Calculated properties

crystal  symmetry  functional  volume [Å³/atom]
CoFeTaTi  F-43m  mBEEF  14
AlEu2Zn7  P-4m2  SevenNet-0 (machine-learned potential)  20